r²SCAN+U run on CuO (cupric oxide) (C2/c), temperature: 100 finished: share of the heat-carrying phonons' scattering that is by four-phonon collisions at 100 K by the Boltzmann equation in r2SCAN+U = 1.6 %, free path beyond which half of the heat is carried at 100 K by the Boltzmann equation in r2SCAN+U = 568.0 nm